Computed values

compound  case  theory  remark  log10 of the forward rate per vacant site (s⁻¹) from the gas at a reactant partial pressure of 1 Torr and 25 °C  log10 of the forward rate per vacant site (s⁻¹) from the gas at a reactant partial pressure of 1 Torr and 250 °C  log10 of the forward rate per vacant site (s⁻¹) from the gas at a reactant partial pressure of 1 Torr and 600 °C  log10 of the rate constant in s⁻¹ for reaction from the adsorbed state at 25 °C
(100) silicon with a 2×1 dimer reconstruction and every dimer atom singly Cl-terminated  etch step (*Si)2(*SiCl)Si• + NF3(g) → (*Si)2(*SiCl)SiF + NF2(g) (the dangling bond taking F from NF3), 1.18 nm² supercell  transition-state theory on HSE06-D3(BJ)//r2SCAN+rVV10  this method missed its lab check on barriers; semilocal DFT tends to lower or remove radicals' barriers  -0.1  1.2  2.1  8.4